DFT results

Formula & Space group & Case & Theory & Ionization potential [eV] \\
\hline
Ge2 Sc2 Se2 Te3 & Cm & (010) slab, 11.4 Å thick film & PBE & 4.68 \\